Calculated properties

Crystal; Case; Theory; Result
third transition state in the aqueous cleavage of the Ge-Ge bond of Ge(GeH3)(OH)2-GeH3 (a cluster model of germanium) by HF with HCl; "3 further explicit waters, etchant at 1 mol/L, its parts already together, associative path; at this point: 2 H transfers"; ωB97M-V/SMD//B3LYP-D4; "IAO charge on the central Ge atom 1.39 e; IAO-derived partial atomic charge on the Ge being displaced -0.27 e"
second intermediate in the aqueous cleavage of the Ge-Ge bond of GeH2F-GeH3 (a cluster model of germanium) by OH⁻; "3 further explicit waters, etchant at 1 mol/L, associative path; at this point: with the bond broken and a new group on the center"; ωB97M-V/SMD//B3LYP-D4; "IAO charge on the central Ge atom 1.24 e; IAO-derived partial atomic charge on the Ge being displaced -0.38 e; Ge–O Wiberg index for the newly created bond 0.81"
intermediate for Ge-Si bond breaking in wet etching of SiGe by aqueous OH⁻ (cluster model GeH(SiH₃)₂-SiH₃); "3 further explicit waters, etchant at 1 mol/L, direct path with no adduct; at this point: with the bond broken and a new group on the center"; ωB97M-V/SMD//B3LYP-D4; "IAO charge on the central Ge atom 0.46 e; IAO-derived partial atomic charge on the Si being displaced -0.27 e; Ge–O Wiberg index for the newly created bond 0.72"
second activated complex formed as F⁻ breaks the Ge–Si bond of GeH₂(SiH₃)-SiH₃ (a cluster mimicking SiGe) in aqueous solution; "3 further explicit waters, etchant at 1 mol/L, direct path with no adduct; at this point: H transfer"; ωB97M-V/SMD//B3LYP-D4; "IAO charge on the central Ge atom 0.66 e; IAO-derived partial atomic charge on the Si being displaced -0.03 e"